Q: What does r²SCAN+U+rVV10 give for MgMnIn2Br6 (space group P-1)?
A: The field gradient Vzz (Mg) is 0.40 ×10²¹ V/m², the field gradient's asymmetry (Mg) is 0.28, the quadrupole coupling size (Mg) is 1.93 MHz, the highest NQR line (Mg) is 0.570 MHz, the field gradient Vzz (Mn) is 1.33 ×10²¹ V/m² and the field gradient's asymmetry (Mn) is 0.29.

Q: What does r²SCAN give for orthorhombic magnesium orthosilicate (space group Fddd)?
A: The distance to the next valence band is 0.16 eV.